formula & space group & case & method & remark & result \\
\hline
hexagonal HfZr & P$\bar{6}$m2 & at 3 gigapascals & DFT-PBEsol & - & DOS near E$_F$ (about ±0.2 eV) 0.895 states/eV per atom; Fermi velocity averaged over the Fermi surface 3.046 10⁵ m/s \\
tetragonal In$_2$NiSn & P4/mmm & - & WC & - & DOS near E$_F$ (about ±0.2 eV) 0.498 states/eV per atom; Fermi velocity averaged over the Fermi surface 7.310 10⁵ m/s \\
monoclinic CoPtPd$_2$Si$_4$ & Pm & +1.5% [001] uniaxial strain & DFT-PBE & - & DOS near E$_F$ (about ±0.2 eV) 0.274 states/eV per atom; E(ε) − E(0) 1.673 meV per atom; uniaxial normal stress (compression negative) 2.454 GPa \\
rhombohedral Be$_2$Ir$_4$GaAl & R$\bar{3}$m & +1.6% (0001) biaxial strain & DFT-PBEsol & - & DOS near E$_F$ (about ±0.2 eV) 0.272 states/eV per atom; E(ε) − E(0) 8.199 meV per atom; half-trace of the in-plane stress tensor (compression negative) 6.767 GPa \\
orthorhombic ZrMoO$_4$F$_2$ & Pmmm & - & DFT-PBE & - & DOS near E$_F$ (about ±0.2 eV) 0.235 states/eV per atom \\
Rh & Fm-3m & - & DFT-r2SCAN & - & DOS near E$_F$ (about ±0.2 eV) 1.294 states/eV per atom; Fermi velocity averaged over the Fermi surface 6.182 10⁵ m/s \\
rhombohedral BiFeS$_3$ & R3m & at 4 gigapascals & DFT-PBEsol & - & DOS near E$_F$ (about ±0.2 eV) 0.638 states/eV per atom; electron spin polarization in an energy window around E$_F$ -33.46 %; highest spin magnetic moment among all atomic sites 1.416 μB \\
trigonal CrTiNbN$_3$ & P3m1 & under biaxial strain of +2% in the (11$\bar{2}$0) plane, other dimensions fixed & DFT-PBEsol & - & DOS near E$_F$ (about ±0.2 eV) 0.402 states/eV per atom; electron spin polarization in an energy window around E$_F$ -8.85 %; highest spin magnetic moment among all atomic sites 2.360 μB; E(ε) − E(0) 14.80 meV per atom; half-trace of the in-plane stress tensor (compression negative) 12.36 GPa \\
tetragonal Ni$_2$Cu$_3$Al$_5$ & P4/mmm & strained +4.5% in shear between [001] and [100] & DFT-r2SCAN & - & DOS near E$_F$ (about ±0.2 eV) 0.214 states/eV per atom \\
tetragonal LaNbSe$_4$ & P$\bar{4}$m2 & constrained to the YNbSe$_4$ lattice & DFT-PBEsol & doubtful & DOS near E$_F$ (about ±0.2 eV) 0.323 states/eV per atom \\
rhombohedral NiAl & R$\bar{3}$m & - & DFT (LDA) & - & DOS near E$_F$ (about ±0.2 eV) 0.373 states/eV per atom; Fermi velocity averaged over the Fermi surface 6.683 10⁵ m/s \\
Ta2IrCo5 & Amm2 & -3.6% biaxial strain in the (010) plane & DFT-PBE & - & DOS near E$_F$ (about ±0.2 eV) 0.921 states/eV per atom \\